DFT results

With MACE-MPA-0+D3(BJ) (machine-learned potential), we obtain for tetragonal CaSn$_3$Se$_2$S$_2$ (P4/mmm) (remark: doubtful: the cell and its end members may not have kept one structure) an enthalpy of mixing ΔH$_{mix}$ from the Pm$\bar{3}$m end members CaSn$_3$Se$_4$ and CaSn$_3$S$_4$ of 11.36 meV/atom.